Simulation summary

Calculations on Sb4O5Br2 [P21/c, monoclinic] with rev-vdW-DF2 yield a formation energy from the elements of -1.24 eV/atom.